{"formula": "gaseous CrOI2", "case": "name: diiodooxochromium", "xc": "ωB97M-V//ωB97X-D3(BJ)", "remark": "not checked against measurements; a ground state's spin is unsure; spin-contaminated", "adiabatic ionization energy [eV]": 9.57}
{"formula": "gaseous SiH(OEt)3", "case": "name: triethoxysilane", "xc": "binary-encounter-Bethe (BEB) theory on Hartree-Fock orbitals with an ωB97M-V threshold", "remark": "not checked against measurements", "k_iz (Maxwellian, T_e = 2 eV) [m³/s]": 2.8e-16, "k_iz (Maxwellian, T_e = 3 eV) [m³/s]": 2.8e-15, "k_iz (Maxwellian, T_e = 5 eV) [m³/s]": 2.2e-14, "k_iz (Maxwellian, T_e = 10 eV) [m³/s]": 1.3e-13}
{"formula": "amorphous InGaO_x (In/Ga = 1/2)", "case": "H that isn't a hydroxyl's at an O vacancy holding one H (charge 0; with one electron trapped on metals)", "xc": "r2SCAN", "remark": "not checked against measurements; a learned potential made the glass; such forms are almost never the stable ones; some sites may ionize in a larger cell", "site-averaged isotropic hyperfine constant of ¹H (7 sites) [MHz]": 78, "minimum isotropic ¹H hyperfine coupling constant over 7 sites [MHz]": 9, "A_iso(¹H) (maximum of 7 sites) [MHz]": 176, "standard deviation (1σ) of the ¹H isotropic hyperfine coupling constant over 7 sites [MHz]": 68}
{"formula": "NaCl-type ZnO with 8.33% Li and 8.33% Ga substitution on the cation sublattice", "case": "zero stress, one Zn₄₀Li₄Ga₄O₄₈ special quasirandom structure (SQS)", "xc": "r²SCAN+rVV10", "ECN of O": 5.9, "mean bond length of oxygen atoms [Å]": 2.111}
{"formula": "elementary step NHNH* + * → NHN* + H* on Ir(211)", "xc": "harmonic transition-state theory on optB88-vdW//rev-vdW-DF2", "remark": "the same calculation in rev-vdW-DF2 missed its lab check on barriers", "decadic logarithm of the forward rate coefficient in s⁻¹ at 200 °C": 2.0, "decadic logarithm of the forward rate coefficient in s⁻¹ at 300 °C": 4.0, "decadic logarithm of the forward rate coefficient in s⁻¹ at 400 °C": 5.4, "base-10 logarithm of the per-site reverse rate constant in s⁻¹ at 300 °C and unit coverages": 1.7, "base-10 logarithm of the reactive sticking coefficient at 300 °C": 0.0}
{"formula": "Si(nPr)(OMe)3 adsorbed on bare α-MoO3(010)", "case": "coverage 0.77 per nm², reacted: split into SiC3H9O3 (on Mo and O) and C3H7O (with O from the surface, unbound), 1 Si-C bond opened", "xc": "r²SCAN+rVV10", "remark": "not checked against measurements; other products may be lower", "reaction energy for chemisorption from the gas, with reaction at the surface (negative = exothermic) [eV]": -1.33}
{"formula": "Ti", "sg": "P63/mmc", "case": "interstitial F, under 1 bar of F2, if no compound forms", "xc": "r2SCAN", "remark": "not checked against measurements; beyond the dilute limit, so only a formal value", "log10 of the equilibrium concentration of dissolved F in atoms per host atom at 100 °C": 49.0, "log10 of the equilibrium concentration of dissolved F in atoms per host atom at 400 °C": 25.2, "log10 of the equilibrium concentration of dissolved F in atoms per host atom at 800 °C": 14.3}
{"formula": "Cl_i defect in amorphous In-Ga-Zn oxide, cation ratio In:Ga:Zn = 4:1:1", "case": "at a site where it rests at charge -1 as a chloride ion, with Cl bonded to Zn at 2.31 Å, Zn at 2.52 Å, In at 2.63 Å, Fermi level at the conduction band minimum, against ½Cl2", "xc": "HISS", "remark": "a learned potential made the glass; not checked against measurements; one site in one model; includes a lasting rearrangement of the glass", "formation energy in charge state -1 [eV]": -1.71}
{"formula": "Si(111) with every top Si atom bearing a single F", "case": "etch step (*Si)3Si• + CCl4(g) → (*Si)3SiCl + CCl3(g) (the dangling bond taking Cl from CCl4), surface area of 1.15 nm² per cell", "xc": "HSE06-D3(BJ)//r²SCAN+rVV10 with a CCSD(T) cluster correction", "remark": "this method missed its lab check on barriers; no saddle was found; semilocal DFT tends to lower or remove radicals' barriers; the barrier from the intact adsorbed state is unknown", "overall activation barrier including product desorption (maximum energy increase from any state to a subsequent one) [eV]": 0.28}
{"formula": "formation of Mo(NH₂)* and (CH₃)₃CN* from Mo((CH₃)₃CN)(NH₂)* on the Mo/N-terminated (001) facet of β-phase Mo₂N", "xc": "harmonic transition-state theory on r²SCAN+rVV10//rev-vdW-DF2", "remark": "the same calculation in rev-vdW-DF2 missed its lab check on barriers", "base-10 logarithm of the per-site reverse rate constant in s⁻¹ at 300 °C and unit coverages": 8.1}
{"formula": "N at the coincidence interface of Rh(111) with N-terminated WC-type TaN(0001)", "case": "1.00 nm² of interface per solute atom, surface cell ratio 16:13, relative rotation 13.9°, residual TaN strain 1.5% / 1.5%", "xc": "r2SCAN", "remark": "this method missed its lab check; an idealized interface, with no sites tried inside the TaN; the host has moments that may be an artifact; the fracture surfaces are metastable", "Rice-Wang ΔW_sep per solute, solute retained on the cleaved Rh surface (< 0 embrittling) [eV]": -1.96, "solute-induced change in work of separation, with the solute on the Rh side after fracture [J m⁻²]": -0.31}
{"formula": "Ta₂N", "sg": "P-31m", "case": "oxygen hopping between interstitial positions, slowest direction, parallel to [001]", "xc": "r²SCAN+rVV10 + harmonic transition-state theory on rescaled r²SCAN geometries and vibrations", "remark": "not checked against measurements", "log10 of the diffusion coefficient in m²/s at 100 °C": -34.2, "log10 of the diffusion coefficient in m²/s at 400 °C": -21.7, "log10 of the diffusion coefficient in m²/s at 800 °C": -15.9, "diffusion E_a (local Arrhenius slope, 400 °C) [eV]": 2.07, "log10 D_0 (D_0 in m²/s, T = 400 °C)": -6.2}
{"formula": "dissociative electron attachment to gas-phase CH₂=CHCN forming CH₂CCN⁻ + H", "case": "parent molecule: acrylonitrile", "xc": "r²SCAN-D4//ωB97X-D3(BJ)", "remark": "not checked against measurements", "thermochemical threshold at 0 K [eV]": 2.40}
{"formula": "antipolar Pbca phase of HfO₂ with Er substituted on 6.25% of the cation sites and 1.56% of the O sites vacant for charge compensation", "case": "zero stress, one Hf₃₀Er₂O₆₃ special quasirandom structure (SQS)", "xc": "r²SCAN+rVV10", "volume per cation site [Å^3]": 33.28}
{"formula": "isobutene adsorbed on α-cristobalite SiO2(101) with 4.9 single silanols per nm²", "case": "0.61 intact molecules per nm²", "xc": "r²SCAN+rVV10", "minimum non-bonding separation of adsorbate C from surface H [Å]": 2.11}
{"formula": "hole-induced peroxide defect (self-trapped holes, net charge +2) in amorphous In-Ga-Zn oxide of atomic ratio In:Ga:Zn = 1:1:4", "case": "on atoms within a few Å of an O site at the top of the valence band, originally bonded to Zn at 1.90 Å, Zn at 2.00 Å, Zn at 2.04 Å, Zn at 2.05 Å, Fermi level at the conduction band minimum, against the perfect film", "xc": "HSE06", "remark": "a learned potential made the glass; not checked against measurements, and a related check on crystals missed; one site in one model; includes a lasting rearrangement of the glass", "formation energy in charge state +2 [eV]": 3.23}
{"formula": "aqueous oxidation of the Ge-Ge bond of GeH2(GeH3)-GeH3 (a cluster model of germanium) by H2O2 with HF", "case": "1 mol dm⁻³ preassociated etchant, 3 further water molecules treated explicitly, oxidation in one elementary step", "xc": "PBE0-D3(BJ)/SMD//B3LYP-D4", "remark": "this method missed its lab check; the change with temperature is unreliable; B3LYP-D4 and ωB97M-V disagree, so the saddle may be misplaced; ωB97M-V's barriers for Ge and SiGe are far above those from measured etch rates", "log10 of the pseudo-first-order Eyring rate constant per bond in s⁻¹ at 80 °C and 1 mol/L preassociated etchant": -10.2}
{"formula": "CNH2 adsorbed on Si-terminated NbSi2(10-12)", "xc": "RPBE//rev-vdW-DF2", "remark": "the same calculation in rev-vdW-DF2 missed its lab check; the surface itself rearranges", "ΔE_f (vs. CH₄(g), NH₃(g), H₂(g)) [eV]": 2.03}
{"formula": "HCl attack on a Si(OH)F₂-OSiH₃ cluster representing SiO₂ with Si–O bond rupture in aqueous medium", "case": "1 M pre-complexed etchant, +3 explicit H2O, associative route", "xc": "PBE0-D3(BJ)/SMD//B3LYP-D4", "remark": "this method missed its lab check; the change with temperature is unreliable", "log10 of the pseudo-first-order Eyring rate constant per bond in s⁻¹ at 80 °C and 1 mol/L preassociated etchant": -1.6}
{"formula": "conversion of cyclo[CH(SiI₂)CHCHCHCH]* to cyclo[CH(SiI)CHCHCHCH]* + I* over PtSi(011) (Si-terminated, axes chosen so that b < a < c)", "xc": "harmonic transition-state theory on optB88-vdW//rev-vdW-DF2", "remark": "the same calculation in rev-vdW-DF2 missed its lab check on barriers", "decadic logarithm of the forward rate coefficient in s⁻¹ at 200 °C": 8.0, "decadic logarithm of the forward rate coefficient in s⁻¹ at 300 °C": 8.9, "decadic logarithm of the forward rate coefficient in s⁻¹ at 400 °C": 9.4, "base-10 logarithm of the per-site reverse rate constant in s⁻¹ at 300 °C and unit coverages": 5.9}
{"formula": "low-density a-InGaZnO₄ model with ρ = 5.53 g·cm⁻³", "case": "O atom (bonded to 1 In and 2 Ga; 3.04 Å from the defect) at an O vacancy holding two H (charge 0; as two H on metals; the missing O was bonded to 2 In and 2 Zn; nearest metals In at 2.0 Å, Zn at 2.2 Å, In at 2.3 Å, Zn at 2.5 Å and Zn at 3.5 Å)", "xc": "r2SCAN", "remark": "such values missed their lab check; a learned potential made the glass", "¹⁷O quadrupolar coupling constant C_Q [MHz]": 3.94, "η (EFG)": 0.39}
{"formula": "ordered Ga₀.₂₅Al₀.₇₅P", "sg": "P-43m", "case": "molybdenum at the aluminum position, ordered alloy, elemental reference states for all atomic chemical potentials", "xc": "rev-vdW-DF2 with HSE06 band edges", "remark": "not checked against measurements", "E_form (E_F at midgap) [eV]": 3.17, "lowest-formation-energy charge state at midgap [e]": 1}
{"formula": "gas-phase dissociative electron attachment e⁻ + AlMe(NMe2)2 → AlMe(NMe2)⁻ + NMe2", "xc": "B2GP-PLYP-D3(BJ)//ωB97X-D3(BJ)", "remark": "not checked against measurements", "thermochemical threshold at 0 K [eV]": 3.01}
{"formula": "near-interface V_O, monoclinic HfO₂(001) on amorphous SiO₂", "case": "d = 5.9 Å from interface 2 into the monoclinic HfO₂ layer, site with 3 Hf nearest neighbours", "xc": "TASK", "remark": "one site in one model; the same calculation in HSE06 missed its lab check", "E_t − E_V (+2/+1, m-HfO₂) [eV]": 3.46, "E_t − E_V (+1/0, m-HfO₂) [eV]": 3.89, "E_t − E_V (0/-1, m-HfO₂) [eV]": 5.11, "E_t − E_V (-1/-2, m-HfO₂) [eV]": 5.29}